Calculated properties

Crystal	Symmetry	System	Theory	Remark	Result
RbAg5Se3	P4/nbm	r2SCAN structure	LAK	its Fermi surface is small, so slight doping could change this greatly	resistivity–mean free path product for transport along a, constant-λ approximation 1370 ×10⁻¹⁶ Ω m²; ρλ along the c axis at constant λ 2120 ×10⁻¹⁶ Ω m²; ratio λ/⟨σ⟩ of mean free path to direction-averaged conductivity (constant λ) 1550 ×10⁻¹⁶ Ω m²
PtSi	Pnma, no. 62	freestanding 0.72 nm (010) film, 4 ML, T = 300 K, I ∥ [100]	PBEsol on rescaled r²SCAN geometries	not checked against measurements	Sharvin conductance per unit width with EF shifted by -0.2 eV 4.53 G₀/nm; Sharvin conductance per unit width with EF shifted by -0.1 eV 5.16 G₀/nm; Sharvin conductance per unit width with EF shifted by +0.1 eV 4.31 G₀/nm; Sharvin conductance per unit width with EF shifted by +0.2 eV 4.05 G₀/nm
decomposition of surface-bound CHCO to surface-bound CHC and oxygen adatom on Mo(110)	-	-	RPBE//rev-vdW-DF2	-	activation energy (Ea) relative to the adsorbed reactant state 0.90 eV
SiHBr3* on Si-terminated NbSi2(10-12)	-	-	optB88-vdW//rev-vdW-DF2	the same calculation in rev-vdW-DF2 missed its lab check; some starts fell apart, so it may be short-lived	adsorption energy E_ads (negative = bound) -0.56 eV; formation energy referenced to gas-phase HBr, SiH4 and H2 -2.92 eV
Al	Fm-3m, no. 225	1/6[11-2](111) slip, 2% in-plane biaxial compression	r2SCAN	-	Burgers vector magnitude of the slip 1.598 Å
GaN	P63mc	interstitial F at the threading mixed (a+c) dislocation, Burgers vector 1/3⟨11-23⟩, line along [0001], glide plane (1-100), lowest core structure found, one defect per 10.4 Å of line	r2SCAN	not checked against measurements	Fermi level above the bulk VBM at which the defect at the core changes between charge states +2 and 0 0.89 eV; Fermi level above the bulk VBM at which the defect at the core changes between charge states 0 and -1 1.29 eV; ε(+3/+2) − E_VBM in the bulk 0.02 eV; ε(+2/-1) − E_VBM in the bulk 0.34 eV
subsurface interstitial B under the Co/Si-terminated CoSi(100) surface	-	1.3 B atoms/nm², most stable site up to 2.15 Å deep	r²SCAN+rVV10 on rescaled rev-vdW-DF2 geometries	the same calculation in rev-vdW-DF2 missed its lab check on pure metals; the slab may have a lower magnetic state; a host atom moved far off its site; metastable, as a structure with a displaced host atom lies lower; reference state: run without spin, though it may be magnetic	energy relative to adsorbed B 0.54 eV
CaF2	Fm-3m	Al on Ca's site	r²SCAN with HSE06 band edges	this method missed its lab check on levels	ZPL (h⁺ capture at q = -1) 7.82 eV; reorganisation energy λ for hole capture by a centre of charge -1 3.00 eV; mean energy of the phonons coupled to hole capture by a centre of charge -1 32 meV; lower bound to the Huang-Rhys S factor for hole capture at a centre in charge state -1 93.2; classical activation barrier to radiationless hole capture at a centre of charge -1 1.93 eV; emission bandwidth at 300 K for hole capture by a center of charge -1 0.98 eV
F_ad on the (111) face of Cu	-	adsorbate density 9.9 F nm⁻² (5/cell), lowest-energy position of the weakest-bound atom, remaining adsorbates on the surface	rev-vdW-DF2	-	perpendicular height of fluorine measured from the outermost atoms of the clean surface 1.43 Å; F–Cu nearest-neighbour distance 2.00 Å; shortest distance from this fluorine atom to another fluorine atom of the layer 2.72 Å; q_Bader(F) -0.63 e
low-density amorphous InGaZnO4 (5.53 g/cm³)	-	Zn atom (bonded to 4 O; to 5 O without the defect; 3.46 Å from the defect) at interstitial H (charge -1; as H on metal; nearest metals In at 1.8 Å, In at 2.3 Å, Ga at 3.2 Å, Zn at 3.5 Å and Ga at 3.5 Å)	r2SCAN	such values missed their lab check; a learned potential made the glass; usually not the lowest form at this charge	⁶⁷Zn quadrupolar coupling constant C_Q -15.1 MHz; η (EFG) 0.65
defect complex of an oxygen vacancy and an added hydrogen atom near the a-SiO2/a-InGaZnO4 heterointerface	-	1.6 Å from interface 1 on the amorphous SiO2 side	TASK	one site in one model; shallow levels aren't counted; the passivant doesn't stay bonded at the defect	thermodynamically stable charge state with EF at the valence band maximum of amorphous InGaZnO4 3 e; stable charge state at the CBM of amorphous InGaZnO4 1 e
polar dissociation of an isolated AlBr2 molecule to AlBr⁺ and Br⁻ by electron impact	-	-	CCSD(T)//ωB97X-D3(BJ)	not checked against measurements	thermochemical threshold at 0 K 8.10 eV
N on O's site in amorphous In-Ga oxide (In:Ga = 1:1)	-	-	DD-PBE0	a learned potential made the glass; not checked against measurements, and a related check on crystals missed; a single hole may be bound too weakly	transition energy E(+1/0), standard deviation over sites 0.57 eV; transition energy E(0/-1), standard deviation over sites 0.36 eV; standard deviation across defect sites of the +1/0 thermodynamic transition level measured from the valence band edge 0.60 eV; standard deviation across defect sites of the 0/-1 thermodynamic transition level measured from the valence band edge 0.34 eV
ordered Hf0.5Zr0.5O2	Pc, no. 7	C substitutional on O next to interstitial H, ordered phase of the alloy, minimum-energy defect configuration at each q	r2SCAN	not checked against measurements	relaxation volume ΔV_rel of the -3 charge state, Fermi energy at the valence band edge 11.8 Å3; trace of the relaxation volume tensor for q = -3, EF at the CBM 5.6 Å3; formation energy shift per percent of tensile biaxial (001) strain, q = -3, at EF = EV -128 meV/%; ∂E_form/∂ε for [100] uniaxial loading with free lateral relaxation, tensile strain positive, charge -3, Fermi energy at the VBM 41 meV/%
gaseous NbMe4	-	name: tetramethylniobium	binary-encounter-Bethe (BEB) theory on Hartree-Fock orbitals with an ωB97M-V threshold	not checked against measurements; Hartree-Fock's electronic state may differ from DFT's	total EI cross section (8 eV) 0.204 Å²; total EI cross section (10 eV) 0.468 Å²; total EI cross section (12 eV) 1.13 Å²; total EI cross section (15 eV) 2.82 Å²; total EI cross section (20 eV) 7.07 Å²; total EI cross section (30 eV) 12.6 Å²
Li + Ne system (two neutral atoms in free space)	-	lowest electronic state found, head-on collision, vs. center-of-mass energy	scalar-relativistic r²SCAN	not checked against measurements	distance of closest approach r0 at E = 1000 eV 0.173 Å; distance of closest approach r0 at E = 3000 eV 0.0871 Å
CoI⁺ + CO + 2e⁻ channel in electron ionization of gas-phase CoI(CO)	-	-	B2GP-PLYP-D3(BJ)//ωB97X-D3(BJ)	not checked against measurements	thermochemical threshold at 0 K 10.52 eV
bare α-Al2O3(0001)	-	ordered monolayer of the thiol C11H24S (R-SH → RS* + H*, R = undecyl, H* on a surface anion)	r²SCAN+rVV10 on rev-vdW-DF2 geometries	not checked against measurements; a small difference, which magnifies errors	ΔE per added molecule (2.56 → 3.41 molecules/nm², ΔE < 0 favorable) -2.0 eV; ΔE per added molecule (3.41 → 5.11 molecules/nm², ΔE < 0 favorable) -2.1 eV
gaseous Mo(PhEt)(CO)2⁺	-	doublet, cation of: dicarbonyl(ethylbenzene)molybdenum	r²SCAN-D4//ωB97X-D3(BJ)	-	ΔEel(doublet → quartet) 0.33 eV
wz-GaN with a cation-site La concentration of 16.7%	-	(0001) film, in-plane biaxial strain +3%, a single quasi-random Ga40La8N48 configuration	r2SCAN	not checked against measurements	lattice parameter a 3.421 Å; unit-cell parameter c 5.236 Å
Al2O3 on arsenic-terminated (001) GaAs	-	As atom (bonded to 4 Ga at 2.45 to 2.46 Å; 9.4 Å into the GaAs from the interface) in a stack	HSE06	one small model of the interface	ground-state intrinsic atomic orbital (IAO) charge on the arsenic atom -0.08 e
zinc-blende Si0.5Ge0.5	F-43m, no. 216	Sb substitutional on Si next to interstitial H, ordered alloy, total magnetic moment 0 μB for q = +2 and 1 μB for q = +1, metastable configuration for q = +1	HISS	one charge is never the lowest (negative U); the pair isn't bound at some charges; such values missed their lab check	emission FWHM at 0 K for electron capture in charge state +2 0.09 eV; emission bandwidth at 0 K for hole capture by a center of charge +1 0.11 eV
removal of one fluorine atom from an isolated SnH2F molecule to leave SnH2	-	-	r²SCAN-D4//ωB97X-D3(BJ)	not checked against measurements	bond dissociation energy D_0 4.07 eV
amorphous Ga-Zn oxide (Ga:Zn = 5:1)	-	Ga atom (neighbours O at 1.85, 1.88, 1.89, 1.93 and 2.26 Å; nearest metal Ga at 3.08 Å; 3.48 Å from the defect) at interstitial H (charge +1; as a hydroxyl; nearest metals Ga at 2.3 Å, Ga at 2.4 Å, Zn at 2.4 Å, Ga at 2.7 Å and Ga at 2.8 Å)	LAK ΔSCF on r²SCAN geometries	not checked against measurements; a learned potential made the glass; without the cell's charged background, about 0.2 eV higher per unit of positive charge	ΔEB(Ga 2p) with respect to the pristine-film Ga average -0.09 eV
He + Y system (two neutral atoms in free space)	-	pair potential normalized to the Coulomb repulsion of the bare nuclei, lowest electronic state obtained	scalar-relativistic r²SCAN	not checked against measurements	V(r)/[Z₁Z₂e²/(4πε₀r)] at a separation of 0.3 Å 0.188; V(r)/[Z₁Z₂e²/(4πε₀r)] at a separation of 0.35 Å 0.159; V(r)/[Z₁Z₂e²/(4πε₀r)] at a separation of 0.4 Å 0.134; V(r)/[Z₁Z₂e²/(4πε₀r)] at a separation of 0.45 Å 0.113; V(r)/[Z₁Z₂e²/(4πε₀r)] at a separation of 0.5 Å 0.0943; V(r)/[Z₁Z₂e²/(4πε₀r)] at a separation of 0.6 Å 0.0665
non-crystalline In–Ga–Zn oxide with [In]:[Ga]:[Zn] = 1:3:2	-	Zn atom (bonded to 5 O; 2.40 Å from the defect) at interstitial H (charge +1; as a hydroxyl; nearest metals Zn at 2.4 Å, In at 2.5 Å, In at 2.8 Å, Ga at 2.9 Å and Zn at 2.9 Å)	LAK on r²SCAN geometries	such values missed their lab check; a learned potential made the glass	⁶⁷Zn quadrupolar coupling constant C_Q -23.6 MHz
Ti_3 cluster on the clean MgO(100) surface	-	not reacted with the substrate	r²SCAN+rVV10	this method missed its lab check	energy of the heaped or upright form less the flat-lying form 1.34 eV
AgPd5P	P4/mmm, no. 123	monocrystalline, zero surface specularity, mean over crystallographic orientations	PBEsol + a Boltzmann size-effect model	not checked against measurements; its bulk resistivity comes from a calculation that missed its lab check	resistivity at 295 K for a film thickness of 5 nm 20.8 μΩ·cm; resistivity at 295 K for a film thickness of 10 nm 15.3 μΩ·cm; resistivity at 295 K for a film thickness of 20 nm 12.3 μΩ·cm; resistivity at 295 K for a film thickness of 50 nm 10.4 μΩ·cm
periodic (001) heterostructure of alternating SrTiO3 and BaTiO3 perovskite layers	-	2 and 2 cation planes in turn, stress-free, space group Cm, pseudocubic axes a ≤ b	PBEsol	not checked against measurements; its symmetry isn't settled; omits the quantum motion that keeps real SrTiO3 non-polar	average Ti polar off-centering along a 0.075 Å; mean Ti polar displacement ⟨ub⟩ 0.075 Å; polar displacement parallel to c averaged over titanium sites 0.086 Å
gaseous MgCp2(NCMe)	-	NCMe: acetonitrile	PBE0-D3(BJ)	-	μ 7.91 D; highest occupied molecular orbital (HOMO) energy -5.47 eV; calculated ΔE_HOMO-LUMO 4.68 eV; zero-point energy (ZPE) 560.7 kJ/mol; standard entropy S° at 298 K 526 J/(mol K); wavenumber of the strongest IR-active mode in the harmonic approximation 781 cm^-1
reactant complex of the gas-phase reaction RuCp2 + SiH(OSiH3)3 → RuHCp + Si(OSiH3)3(cyclo[CHCHCHCHCH])	-	singlet; second reactant: a molecular model of a hydride; surface modeled: silica	ωB97X-D3(BJ)	-	distance between the Si and C atoms that become bonded in the reaction 2.91 Å; Mayer bond order of the Si–C bond formed in the reaction 0.16
NMe3 adsorbed on 4H-SiC(0001), with one OH on each top Si atom	-	undissociated, 1.02 molecules/nm²	r²SCAN+rVV10	not checked against measurements; an idealized termination	adsorption energy (negative if bound) -0.60 eV